tetragonal AgAl3 in P4/nmm, (110)-oriented surface, t_film = 4.1 Å
functional: EAM (force field)
surface energy: 1.03 J/m²

tetragonal La2RhAgBi4 in P-4m2
functional: BEEF-vdW
density of states within about 0.4 eV of the Fermi level: 0.673 states/eV per atom

Sc4Rh3Cu in P4/mmm
functional: SevenNet-l3i5 (machine-learned potential)
volume: 17.0 Å³ per atom

monoclinic Nb2Mo3S7Se3 in Cm, 2D sheet, thickness 1 layer
functional: r2SCAN+D3(BJ)
mean distance to the nearest neighbour: 2.444 Å
height between the outermost atoms: 3.327 Å
lattice constant a: 3.279 Å
lattice constant b: 28.42 Å

trigonal Ti2TaMo3 in P3m1
functional: DFT-HSE06
computed band gap: 0.00 eV

tetragonal LaIrRhSnP in P4/nmm
functional: DFT-HSE06
computed band gap: 0.00 eV

PbFI in P4/nmm, sheet, 1 layer
functional: r2SCAN+rVV10
electron affinity: 4.13 eV

orthorhombic YWC2 in Pnma, substitutional B on the C site (next to 2 W), 1-in-16 replacement
functional: DFT-r2SCAN
lattice constant a: 5.716 Å
lattice constant b: 3.397 Å
lattice constant c: 10.80 Å
mean distance from the doped site to its 2 nearest neighbours: 2.145 Å
change in volume per atom: 0.677 %

Ti6Pb2O in P-3m1, (10-10) surface, 15.4 Å film
functional: DFT-HSE06
computed band gap: 0.00 eV

NbPt3Al2 in P4/mmm, (101) surface, 10.9 Å film
functional: DFT-r2SCAN
mean distance to the nearest neighbour: 2.582 Å
distance between the film's outermost nuclei: 10.47 Å
shortest distance between two atoms: 2.499 Å

tetragonal Mg2CdN2 in I4/mmm, (110)-oriented surface, t_film = 6.6 Å
functional: HSE03
computed smallest direct gap: 1.351 eV

rhombohedral YMn3Al3GaO12 in R-3
functional: DFT-PBEsol
remark: not the ground state
formation energy: -2.48 eV per atom

cubic Cu7Ge in Fm-3m, neutral Cu vacancy (next to 12 Cu), 32-atom simulation cell
functional: DFT-r2SCAN
mean outward shift of the defect site's first shell of neighbours: -0.012 Å
largest shift of a host atom: 0.012 Å

monoclinic ordered Ta0.4Nb0.6Ru in P2/m, neutral antisite Ta on the Ru sublattice (next to 4 Nb, 6 Ru and 4 Ta), 30-atom simulation cell
functional: DFT-r2SCAN
density of states within about 0.4 eV of the Fermi level: 0.693 states/eV per atom

Rh in R-3m
functional: WC
density of states within about 0.2 eV of the Fermi level: 1.523 states/eV per atom
mean Fermi velocity: 4.023 10⁵ m/s

tetragonal AgCuAl2S4 in I-42m, substitutional In on the Al site, 1-in-8 replacement
functional: DFT-r2SCAN
substitution energy: 1.29 eV